We ran rVV10 on C₈H₆Se₂ [#14] and found that its bulk modulus K is 13 GPa.
When Cu₇Ag [#10] is calculated with PET-OMat-S (machine-learned potential), the bulk modulus K is 133 GPa.
When TiGaF6 [R-3] is calculated with SevenNet-0 (machine-learned potential), the bulk modulus K is 18 GPa.
We ran DFT (PBEsol) on ZrNa₂SeO₆ [#148] (in the Na₂ZrTeO₆ lattice) and found that its bulk modulus K is 103 GPa.
When Cu₄Pt₅Co [#123] is calculated with DFT (PBEsol), the bulk modulus K is 232 GPa.
We ran hybrid DFT (HSE06) on Hf₂Si [#140] and found that its bulk modulus K is 148 GPa.
When VFeGa [I4mm] is calculated with DFT (r2SCAN), the bulk modulus K is 201 GPa.
We ran DFT (r2SCAN) on Sc4BiSe3 [I4/mmm] and found that its bulk modulus K is 79 GPa.